[HSE06 on r2SCAN geometries] In-Ga-O in the amorphous phase (In:Ga at. ratio 2:1), In atom (bonded to 5 O; 3.71 Å from the defect) at an O vacancy (charge +2; the missing O was bonded to 1 In and 2 Ga; nearest metals Ga at 2.1 Å, Ga at 2.2 Å, In at 2.3 Å, Ga at 3.2 Å and In at 3.5 Å) (remark: such values missed their lab check, which had only other elements; a learned potential made the glass): quadrupole coupling constant C_Q of ¹¹⁵In = -190 MHz